P-3m1 SrMg2N2(10-11) on P63/mmc WSe2(0001), fit 2 by r2SCAN+rVV10 with HSE06 band edges → VBM of the film relative to the substrate 0.471 eV, CBM of the film relative to the substrate 2.00 eV
NiO (100) [Fm-3m] with a Cu$_{2}$HgSiTe$_{4}$ (001) [I-42m] overlayer by r2SCAN+rVV10 with HSE06 band edges → VBM of the film relative to the substrate 1.75 eV, CBM of the film relative to the substrate -2.19 eV